Crystal & Symmetry & Functional & Remark & Energy of mixing from Pb4SSe3 and Pb4TeSe3 in the R-3m structure [meV/atom] \\
\hline
Pb₈SSe₆Te & P2/m & DFT-PBEsol & doubtful: it relaxed to a cell whose proportions differ from the given one's by over 8% & 7.744 \\